Computed values

[r2SCAN on HSE06 geometries] diamond cubic Si in Fd3̄m, No. 227, silver substitutional, charge -1, spin 1, about C3v symmetry, nucleus: Ag with 4 Si at 2.41 to 2.46 Å, part of the defect and with the most spin (remark: the ground state is unsure): N↑ − N↓ in the atom's Voronoi cell = 0.304 electrons